DFT results

the transition state of the gas-phase protolysis GeCl4 + HN(CH3)2 → GeCl3N(CH3)2 + HCl, singlet path by ωB97X-D3(BJ) → length of the Ge-Cl bond being cleaved 3.20 Å, Ge–Cl Mayer BO (bond being broken) 0.19, length of the H-N bond being cleaved 1.15 Å, H–N Mayer BO (bond being broken) 0.60, r_Ge–N (forming bond) 1.90 Å, Mayer bond order of the incipient Ge···N bond 0.82